Simulation summary

| formula | space group | lab value | theory | calculated band gap [eV] |
|---|---|---|---|---|
| Co1 Ir1 Ni1 W1 | Ama2 | - | AM05 | 0.00 |
| spinel Sn3N4 | Fd-3m | band gap = 1.55 eV (γ, spinel) | DFT (LDA) | 0.76 |